CsRbSr₂Cl₆ [Amm2, no. 38] by GGA-PBE (remark: doubtful) => volume 34.5 Å³/atom
ZrTe₂ [P3̄m1, no. 164], 2D slab, 2L by PBE+D3(BJ) => work function 4.89 eV
t-ZrO₂, (100) face, 9.1 Å thick by HSE06 => calculated band gap 4.33 eV [measured: bulk ZrO2 (tetragonal, P42/nmc): band gap 5.8 eV]
Ge₅C [P3m1, no. 156] by r²SCAN => density of states within about 0.4 eV of the Fermi level 0.088 states/eV per atom
stishovite (SiO₂), neutral O vacancy, biaxially strained by +1.5% in the (001) plane, cell of 24 atoms by GGA-PBEsol => mean outward shift of the defect site's first shell of neighbours -0.035 Å, largest shift of a host atom 0.086 Å
Ge₅SiN₈ [I4̄, no. 82], Bi dopant on a Ge site (site 2 of 2), 1 out of 10 by PET-OMat-S (machine-learned potential) => substitution energy 4.41 eV
C14 SrMg2 [P63/mmc], Zr substituting for Sr, 8.33% Zr by GGA-PBE => lattice constant a 6.394 Å, lattice constant c 10.31 Å, mean distance from the doped site to its 16 nearest neighbours 3.656 Å, change in volume per atom -2.994 %
zinc-blende GaN [F4̄3m, no. 216], (110) face, 9.5 Å thick by PBE0@PBE => calculated band gap 3.64 eV [measured: bulk GaN (zincblende, F-43m): band gap 3.27 eV (direct)]